compound  space group  theory  result
PdWNb  P4/nmm  DFT (r2SCAN)  V_zz(Pd) -7.56 ×10²¹ V/m²; Pd-site field-gradient asymmetry parameter 0.00; magnitude of the Pd quadrupole coupling constant 121 MHz; maximum palladium nuclear quadrupole resonance (NQR) frequency 36.2 MHz
SnAg2CaSe4  I222  r2SCAN+rVV10  V_zz(Sn) -1.09 ×10²¹ V/m²; Sn-site field-gradient asymmetry parameter 0.06; V_zz(Se) 26.3 ×10²¹ V/m²; Se-site field-gradient asymmetry parameter 0.58
In2CuNi3Zr2  P3m1  DFT (r2SCAN)  V_zz(Cu) -2.75 ×10²¹ V/m²; Cu-site field-gradient asymmetry parameter 0.00; magnitude of the Cu quadrupole coupling constant 14.6 MHz; maximum copper nuclear quadrupole resonance (NQR) frequency 7.30 MHz
Sn2Al3CuCa3  P-62m  DFT (r2SCAN)  V_zz(Ca) -0.96 ×10²¹ V/m²; Ca-site field-gradient asymmetry parameter 0.52; magnitude of the Ca quadrupole coupling constant 0.947 MHz; maximum calcium nuclear quadrupole resonance (NQR) frequency 0.197 MHz; V_zz(Cu) 1.01 ×10²¹ V/m²; Cu-site field-gradient asymmetry parameter 0.00